Calculated properties

We ran OFR2 on full-Heusler NbFe2Al (+1% biaxial strain in the (110) plane) and found that its mean atomic volume is 12.7 Å^3/atom.

We ran PBEsol on ordered ZnS0.6Te0.4 [No. 119] and found that its mean atomic volume is 22.4 Å^3/atom.